Calculated properties

GFN1-xTB (tight binding) predicts that zinc-blende boron phosphide (#216) (uniaxially strained by -3% along [111]) has an energy difference ΔE with respect to the unstrained lattice of 12.61 meV per atom and a σ (uniaxial, tension positive) of -11.40 GPa.

WC predicts that Al2CoCu (#123) has a lowest Γ-point phonon frequency excluding acoustic modes (imaginary reported as negative) of 156.4 cm⁻¹.

DFT-PBEsol gives an atomically thin sheet of GeInSbTe4 (with the lattice vectors of GeBiSbTe4) (remark: doubtful) an E_vac − E_F of 4.51 eV.

DFT (LDA) predicts that manganese telluride (#63) (uniaxially strained by -3% along [010]) has a magnetization M of 0.00 μ_B/atom.